the W-for-In substitution with H introduced near the bixbyite In2O3(001)/amorphous Al2O3 heterointerface (at a depth of 0.9 Å from interface 1 in bixbyite In2O3) was studied in HSE (remark: one site in one model; the passivant doesn't stay bonded at the defect; its depth differs with its charge), where its net spin magnetic moment in charge state +4 equals 0.00 μB.
Within transition-state theory on ωB97M(2)//PBE0-D3(BJ), the gas-phase reaction SiMe2(NMe2)2 + NH3 → SiMe(NH2)(NMe2)2 + CH4 (remark: not checked against measurements; the barrier from the reactants' complex may be much higher) is found to have a log10 k_eff (s⁻¹) per molecule at 100 Pa co-reactant pressure and 200 °C of -22.9, a log10 k_eff (s⁻¹) per molecule at 100 Pa co-reactant pressure and 300 °C of -18.5 and a log10 k_eff (s⁻¹) per molecule at 100 Pa co-reactant pressure and 400 °C of -15.4.
Within ωB97M-V/SMD//B3LYP-D4 with no outer waters, the aqueous conversion of [Zn(C4H2O4)(H2O)5] (octahedral, singlet, ligand bound by 1 carboxyl O) to [Zn(C4H2O4)(H2O)4] (trigonal bipyramidal, singlet, ligand bound by 1 carboxyl O) (balanced by liquid water; ligand, in any protonation state: maleate) (remark: not checked against measurements) is found to have a standard Gibbs energy change at 25 °C of 11.3 kJ mol⁻¹.
Tetrakis(dimethylamido)molybdenum adsorbed on a full inhibitor layer of acetylacetone (enol) (bound by Hacac → C5H7O2* + ½ H2; 3.4 per nm²) on clean (100) surface of TiN (lateral cell area: 1.78 nm²) was studied in transition-state theory on optB88-vdW//r2SCAN+rVV10 (remark: not checked against measurements; its electronic state is in doubt; with estimated vibrations), where its log10[k_des,mol (s⁻¹)] at 150 °C equals 11.1 and its log10[k_des,mol (s⁻¹)] at 250 °C equals 12.5.
substitutional Ta at the Cu site 1.0 Å below the Al-terminated θ-CuAl2(001) surface was studied in BEEF-vdW on rescaled rev-vdW-DF2 geometries (remark: the same calculation in rev-vdW-DF2 missed its lab check on pure metals), where its E_sub (Ta replacing Cu, solid Ta and Cu as references) equals 1.10 eV.
A substitutional Mn impurity at the Si site in β-Si3N4 [P63/m] (charge -2, spin 5/2, about Cs symmetry, nucleus: N with 2 Si at 1.64 Å and 1 Mn at 1.99 Å, 1.99 Å from the atom with the most spin) was studied in HSE, where its ¹⁴N A-tensor eigenvalue of smallest magnitude equals 0.46 MHz, its intermediate-magnitude principal value of the ¹⁴N hyperfine tensor equals 0.87 MHz, its A(¹⁴N) principal value (largest in magnitude) equals 2.02 MHz and its core spin-polarisation contribution to the ¹⁴N Fermi contact term equals -0.30 MHz.
Within r²SCAN, an O vacancy (charge +1; the missing O was bonded to 1 In, 1 Ga and 1 Zn; nearest metals In at 2.0 Å, Zn at 2.0 Å, Ga at 2.6 Å, Ga at 3.2 Å and In at 3.8 Å) in amorphous InGaZnO4 (cooled at 3 K/ps) (remark: not checked against measurements; a learned potential made the glass; it may ionize in a larger cell; this form is never the stable one in HSE06) is found to have an RMS field spread σ_B of the whole In, Ga and H EPR hyperfine pattern about its center of gravity of 540.6 mT, an rms width of the whole ESR spectrum from In, Ga and H hyperfine coupling with the dominant nucleus omitted of 24.1 mT and an unpaired-spin participation ratio relative to the cell size (about 170 atoms) of 0.034.
Within HISS, interstitial H in amorphous Ga-Zn oxide (Ga:Zn = 2:1) (remark: a learned potential made the glass; not checked against measurements) is found to have a SD over sites of the lowest one-hop proton transfer barrier to another O, charge state +1 of 0.41 eV and a site-to-site standard deviation of the minimum single-hop barrier from metal-bound H to a hydroxyl, q = -1 of 0.49 eV.
Within rev-vdW-DF2//r2SCAN+rVV10, H-covered Ir(111) at a coverage of 7.9 H atoms/nm², starting from the clean surface (lateral cell area of 0.76 nm²) (remark: r2SCAN+rVV10 missed its lab check on level shifts) is found to have a Φ of 5.58 eV and a Φ(modified) − Φ(unmodified) of -0.18 eV.
Within r²SCAN, MoSi2 [I4/mmm] (C11b structure, under a constant hydrostatic tension of 2 GPa, in shear on (110) along [1-11], other stresses relaxed, stress and strain counted from the hydrostatic state) is found to have a shear component of the Cauchy stress at an imposed shear strain of 1.4% of 2.67 GPa, a shear component of the Cauchy stress at an imposed shear strain of 3.5% of 6.62 GPa, a shear component of the Cauchy stress at an imposed shear strain of 7% of 12.9 GPa, a shear component of the Cauchy stress at an imposed shear strain of 10.5% of 18.6 GPa, a shear component of the Cauchy stress at an imposed shear strain of 14% of 23.3 GPa and a shear component of the Cauchy stress at an imposed shear strain of 17.5% of 27.0 GPa.
rocksalt ZrN [Fm-3m] was studied in GGA-PBEsol (remark: not checked against measurements), where its ρ₀λ product (constant mean free path approximation) equals 6.58 ×10⁻¹⁶ Ω m².
Within PBEsol on rescaled r2SCAN geometries, a free-standing 1.07 nm thick (0001) film of hexagonal Ru [P63/mmc] (slab of 5 atomic layers, ordered F adlayer (7.9 atoms/nm²) on the top surface) (remark: this method missed its lab check on elements' work functions) is found to have a work function Φ averaged over both faces of 5.68 eV.
Within HSE06 on r2SCAN+rVV10 geometries, polar orthorhombic (Pca21) Hf0.5Zr0.5O2 with Mg on 3.12% of the cation sites and compensating vacancies on 1.56% of the O sites (stress-free, one quasi-random Zr16Hf15MgO63 cell, uniform polarization reversal with the polar and spacer layers swapping roles) (remark: not checked against measurements; may be too low, as this method's own top may lie elsewhere; another path to the same state is lower) is found to have a ferroelectric switching barrier of 58.3 meV per formula unit.
The reaction O-H* + Hf(NMe2)4 → O-Hf(NMe2)3* + HNMe2 (Hf(NMe2)4 = tetrakis(dimethylamido)hafnium) at a full inhibitor layer of (diethylamino)trimethylsilane (bound by SiMe3(NEt2) + H* → SiC3H9* + C4H11N; 2.5 per nm²) on amorphous HfO2 with 6.7 OH per nm² (1.19 nm² cell) was studied in r2SCAN+rVV10 (remark: not checked against measurements; one patch of a glass that a learned potential made; the top may be a constrained point on the way into the layer), where its ΔE_TS (vs. separated reactants) equals 0.75 eV, its reaction barrier from the adsorbed state equals 1.63 eV and its change in transition-state energy on inhibition, inhibited minus uninhibited, most favourable site on each surface equals 2.80 eV.
The reaction [C5H7O2]* + Mo(CO)6 → [C5H7O2]Mo(CO)5* + CO at a full inhibitor layer of acetylacetone (enol) (bound by Hacac + OH* → C5H7O2* + H2O; 3.6 per nm²) on a-Al2O3 with an OH site density of 7.2 sites/nm² (1.11 nm² periodic slab, gas held at 10 Pa) was studied in transition-state theory on rev-vdW-DF2//r2SCAN+rVV10 (remark: not checked against measurements; one patch of a glass that a learned potential made; the slab has a lower form; with estimated vibrations), where its log10 of the net rate per site in s⁻¹ at 150 °C, ignoring competing reactions equals -10.7, its log10 of the net rate per site in s⁻¹ at 250 °C, ignoring competing reactions equals -8.6 and its log10 of the net rate per site in s⁻¹ at 350 °C, ignoring competing reactions equals -7.2.
Within GGA-PBEsol, zinc-blende-type AlN alloyed with Mg and Ti at cation fractions of 12.5% and 12.5%, respectively (cell and ions relaxed to zero stress, single Al36Mg6Ti6N48 SQS cell) (remark: not checked against measurements) is found to have an energy referenced to the wurtzite polymorph of 32.9 meV per formula unit.
The reaction SiH2CH3* → SiH* + CH4(g) (elimination from an adsorbed fragment; the group's CH3 leaves with one of its own H atoms) at two bonded surface atoms (Ge-SiH2CH3 and Ge-H) on otherwise H-covered Si(110) (1.25 nm² cell) was studied in ωB97M-V//r2SCAN+rVV10 with a CCSD(T) cluster correction (remark: not checked against measurements), where its ΔE_rxn (separated products) equals 1.99 eV, its reaction energy with products still adsorbed equals 1.82 eV and its E_des (product) equals 0.17 eV.
the post-reaction complex of the abstraction IrF6 + SiCl3 → IrF5 + SiCl3F in the gas phase (triplet electronic state) was studied in PW6B95-D3(BJ)//ωB97X-D3(BJ) (remark: not checked against measurements; strong spin-orbit coupling is left out), where its enthalpy relative to the separated reactants at 298 K equals -410.2 kJ mol⁻¹.
Ga-doped wurtzite Al0.83Sc0.17N with Ga on 16.7% of cation sites (cell and ions relaxed to zero stress, single Al32Sc8Ga8N48 SQS cell) was studied in r2SCAN+rVV10, where its mean Bader charge on Al atoms equals 2.50 e, its mean Bader charge on Ga atoms equals 1.65 e, its mean Bader charge on Sc atoms equals 1.89 e and its mean Bader charge on N atoms equals -2.25 e.
gaseous CoMe(CO) (name: carbonyl(methyl)cobalt) was studied in ωB97X-D3(BJ), where its ZPVE equals 1.150 eV, its lowest vibrational frequency in the harmonic approximation equals 7 cm⁻¹ and its harmonic wavenumber of the highest-frequency mode equals 3082 cm⁻¹.
SiH3 adlayer on Si-terminated TiSi2 (C54) (111) (simulation cell of 1.36 nm² in the surface plane) was studied in rev-vdW-DF2 (remark: not checked against measurements), where its ΔE_f per adsorbate at 0.7 nm^-2 vs. SiH4(g) and H2(g), mean equals -0.40 eV, its ΔE_f per adsorbate at 2.9 nm^-2 vs. SiH4(g) and H2(g), mean equals -0.38 eV and its ΔE_f per adsorbate at 4.4 nm^-2 vs. SiH4(g) and H2(g), mean equals -0.38 eV.
Within r²SCAN, one additional O atom incorporated in an amorphous Ru72B28 matrix (in one simulation cell, at the energetically most favorable site, 1.98, 1.98, 2.01 and 2.02 Å from neighboring Ru atoms) (remark: a learned potential made the glass) is found to have an AIM charge of O of -0.95 e, an est. partial vol. of O of 9.2 Å^3 and a maximum atomic displacement in the host (occurring for Ru) of 0.40 Å.
Within r²SCAN, an In atom (bonded to 5 O at 2.10 to 2.27 Å) in amorphous 3:1:1 indium-gallium-zinc oxide (melt-quench model no. 3, without defects) (remark: such values missed their lab check, which had only other elements; a learned potential made the glass) is found to have a ¹¹⁵In NQCC (C_Q) of 185 MHz and a quadrupolar asymmetry of 0.78.
Within HSE06 on r2SCAN geometries, a Ga atom (bonded to 4 O at 1.86 to 1.90 Å) in non-crystalline Ga2O3 (melt-quench model no. 1, without defects) (remark: such values missed their lab check; a learned potential made the glass) is found to have a ⁷¹Ga QCC (C_Q) of 14.8 MHz.